First-principles data

HSE06 + spin-orbit coupling run on AlAs0.375Sb0.625/In0.5Ga0.5As on InP(110) finished: conduction band step from AlAs₀.₃₇₅Sb₀.₆₂₅ to In₀.₅Ga₀.₅As = -0.760 eV, valence band step from In₀.₅Ga₀.₅As to AlAs₀.₃₇₅Sb₀.₆₂₅ = 0.123 eV, calculated energy gap of AlAs₀.₃₇₅Sb₀.₆₂₅ = 1.280 eV, calculated energy gap of In₀.₅Ga₀.₅As = 0.644 eV
HSE06 + spin-orbit coupling run on Al₀.₈₁₂₅Ga₀.₁₈₇₅As₀.₆₈₇₅P₀.₃₁₂₅/GaAs₁₋ₓPₓ (x = 0.1875) heterojunction grown on GaAs(001) finished: conduction band step from Al₀.₈₁₂₅Ga₀.₁₈₇₅As₀.₆₈₇₅P₀.₃₁₂₅ to GaAs₀.₈₁₂₅P₀.₁₈₇₅ = 0.062 eV, valence band step from GaAs₀.₈₁₂₅P₀.₁₈₇₅ to Al₀.₈₁₂₅Ga₀.₁₈₇₅As₀.₆₈₇₅P₀.₃₁₂₅ = -0.521 eV, calculated energy gap of Al₀.₈₁₂₅Ga₀.₁₈₇₅As₀.₆₈₇₅P₀.₃₁₂₅ = 1.918 eV, calculated energy gap of GaAs₀.₈₁₂₅P₀.₁₈₇₅ = 1.459 eV
HSE06 + spin-orbit coupling run on Si0.75Ge0.25/Si on Si0.5Ge0.5(001) finished: conduction band step from Si₀.₇₅Ge₀.₂₅ to Si = -0.199 eV, valence band step from Si to Si₀.₇₅Ge₀.₂₅ = 0.122 eV, calculated energy gap of Si₀.₇₅Ge₀.₂₅ = 0.869 eV, calculated energy gap of Si = 0.793 eV; vs expt.: the interface of Si with Si0.75Ge0.25: conduction band offset = 0 eV (in size, film, strained, on unstrained Si (y = 0), error 60 meV, in situ x-ray photoemission); the interface of Si0.75Ge0.25 with Si: valence band offset = 0.13 eV (Si0.75Ge0.25's edge is the higher)
a dielectric-dependent hybrid + spin-orbit coupling run on PbHfₓSn₁₋ₓO₃ (x = 0.25)/SrZrO₃ heterojunction grown on BaSnO₃(001) (remark: this method failed a lab check: barrier for electrons) finished: conduction band step from PbHf₀.₂₅Sn₀.₇₅O₃ to SrZrO₃ = 1.512 eV